The reaction MoCl5 → MoCl4* + Cl* at a full inhibitor layer of hexafluoroacetylacetone (enol) (bound by Hhfac + OH* → C5HO2F6* + H2O; 2.7 per nm²), less one molecule per cell, on amorphous Al₂O₃ surface with an OH density of 7.2 nm⁻² (in-plane cell area 1.11 nm², pressure of the gas 10 Pa) was studied in transition-state theory on r2SCAN+rVV10 (remark: not checked against measurements; one patch of a glass that a learned potential made; the slab has a lower form; with estimated vibrations), where its lg(A/s⁻¹) for the forward reaction of the adsorbed reactant, T = 400 °C equals 11.9 and its lg(k/s⁻¹) for the reaction starting from the adsorbed state, 400 °C equals 6.7.
Vacancy-mediated sodium diffusion on the zinc sublattice in wurtzite zinc oxide (path: the lowest for long-range travel within one plane, charge -3) was studied in r2SCAN (remark: the pair may not be bound; not checked against measurements), where its diffusion barrier equals 1.16 eV.
An In atom (bonded to 6 O; 3.94 Å from the defect) at an O vacancy (charge 0; the missing O was bonded to 3 In and 1 Zn; nearest metals Zn at 1.9 Å, In at 2.0 Å, In at 2.1 Å, In at 2.3 Å and In at 3.7 Å) in amorphous phase of In-Ga-Zn-O with 4:1:1 cation stoichiometry was studied in r2SCAN (remark: such values missed their lab check, which had only other elements; a learned potential made the glass; it may ionize in a larger cell), where its ¹¹⁵In NMR quadrupolar coupling parameter C_Q equals -293 MHz and its asymmetry parameter of the nuclear quadrupole interaction equals 0.83.
cyclo[C(CH₂CH₃)(SiH)CHCHCHCH]* → EtCp* + SiH* on Ni/Si-terminated NiSi(111) was studied in rev-vdW-DF2 (remark: this method missed its lab check; the surface itself rearranges), where its intrinsic activation energy of the surface step, from the adsorbed reactant equals 0.56 eV.
F/AlN(101̄0) with 4.3 F atoms nm⁻² adsorbed on the originally clean surface (in-plane supercell area: 0.93 nm2) was studied in r2SCAN+rVV10 (remark: a rebuilt layer, which a real surface needn't reach), where its mean net atomic charge (Bader) of added F with 2 Al neighbours equals -0.95 e and its mean F-Al bond distance for added F coordinated to 2 Al equals 1.801 Å.
Within r2SCAN-D4/SMD//B3LYP-D4, the formation of HF and SiH(OH)(SiH₃)₂ from SiHF(SiH₃)₂ and H₂O in aqueous solution (undissociated solutes at 1 mol L⁻¹ in pure water, no explicit solvent molecules) (remark: checked against only a few measurements; the continuum hydrates HF too weakly) is found to have a Δ_rG(25 °C) of 32.1 kJ mol⁻¹.
Within ωB97M-V//ωB97X-D3(BJ), the gas-phase dissociative electron attachment e⁻ + FeMe → Fe⁻ + CH3 (remark: not checked against measurements) is found to have a thermochemical onset at 0 K of 1.79 eV.
a free-standing (001) film of 8 cation layers cut from polar orthorhombic (Pca21) Hf0.5Zr0.5O2 (polar axis c, Hf and Zr in alternate planes, 1×2 cell, with 1 × (O²⁻ added on the positive face and O²⁻ taken off on the negative face) per 53 Å² cell) was studied in LDA on r2SCAN+rVV10 geometries (remark: not checked against measurements), where its surface energy σ (mean of both faces) equals 2.14 J/m^2, its E − E(bulk monoclinic P21/c) equals 484.7 meV per cation, its ΔE_bulk of the parent phase relative to the m-phase (P21/c) equals 43.9 meV per cation and its vacuum level on the side the polarization points toward minus that on the opposite side equals -0.43 eV.
The reaction SiH2* → Si* + H2(g) (elimination from an adsorbed fragment; the group's H leaves with one of its own H atoms) bridging neighbouring atoms of two dimers in one row (Ge and Ge) on otherwise H-terminated 1 ML Ge on Si(001)-(2×1) (2.36 nm² simulation cell) was studied in r2SCAN+rVV10 (remark: not checked against measurements), where its energy of reaction to the separated products equals 1.22 eV, its ΔE(ads. products), pre-desorption reaction energy equals 1.21 eV and its energy required to desorb the gaseous product equals 0.01 eV.
An inhibitor layer of hexanethiol (bound by HexSH + OH* → C6H13S* + H2O) on amorphous SiO₂ surface with an OH density of 4.1 nm⁻² (1.45 nm² periodic slab model) was studied in optB88-vdW//r2SCAN+rVV10 (remark: r2SCAN+rVV10 missed its lab check on layers' densities and losses; one patch of a glass that a learned potential made; the slab has a lower form; this layer may not form), where its differential reaction energy per molecule between coverages of 0 and 0.7 nm⁻² equals -0.29 eV, its differential reaction energy per molecule between coverages of 0.7 and 1.4 nm⁻² equals 0.08 eV, its differential reaction energy per molecule between coverages of 1.4 and 2.1 nm⁻² equals -0.03 eV and its differential reaction energy per molecule between coverages of 2.1 and 2.8 nm⁻² equals 0.14 eV.
O_i defect in amorphous In-Zn oxide, cation ratio In:Zn = 1:1 (at a site where it rests at charge 0 as a peroxide ion, with O bonded to Zn at 2.01 Å, Zn at 2.09 Å, In at 2.22 Å, and O bonded to In at 2.15 Å, In at 2.46 Å) was studied in HSE06 (relaxed in HSE06) (remark: a learned potential made the glass; not checked against measurements, and a related check on crystals missed; the RPA puts such levels lower in energy; one site in one model), where its E_c − ε(0/2-) equals 0.82 eV.
Within harmonic transition-state theory on r2SCAN+rVV10//rev-vdW-DF2, the dissociation of HfCl₃* into HfCl₂* and Cl* on the Si-terminated HfSi(210) surface (lattice parameters b < c < a) (remark: the same calculation in rev-vdW-DF2 missed its lab check on barriers) is found to have a log10(k_f/s⁻¹) at 200 °C of 2.1, a log10(k_f/s⁻¹) at 300 °C of 3.9, a log10(k_f/s⁻¹) at 400 °C of 5.1 and a log10 of the site-normalized backward rate constant in s⁻¹ at unit coverages, 300 °C of 9.9.
the gas-phase dissociation MnI(CO)5 → Mn(CO)5 + I was studied in B2GP-PLYP-D3(BJ)//ωB97X-D3(BJ) (remark: not checked against measurements), where its bond dissociation energy at 0 K equals 1.77 eV.
the gas-phase dissociative electron attachment e⁻ + MoCpMe2 → MoMe2 + Cp⁻ was studied in r2SCAN-D4//ωB97X-D3(BJ) (remark: not checked against measurements; a ground state's spin is unsure), where its thermochemical onset at 0 K equals 1.33 eV.
A Hf atom (bonded to 6 O at 1.99 to 2.63 Å; 2.1 Å from the defect's centre; 2.8 Å into the amorphous HfO2 from the interface) at an O vacancy (charge 0; 1.7 Å into the amorphous HfO2 from the interface) in a stack of amorphous Al₂O₃ capped with amorphous HfO₂ was studied in HSE06 ΔSCF (remark: atoms' shifts narrowly missed their lab check; one small model of the interface; the frozen core made Hf's shifts 21% too large in test molecules), where its hafnium 4f binding energy minus its average over the interior of the amorphous HfO₂ lacking the defect equals 0.02 eV.
CH2C(CH2)NC adsorbed on Ni-terminated δ-Ni2Si(100) (axes b < a < c) was studied in RPBE//rev-vdW-DF2 (remark: the same calculation in rev-vdW-DF2 missed its lab check), where its formation energy (gas-phase references: CH₄, NH₃, H₂) equals 6.35 eV.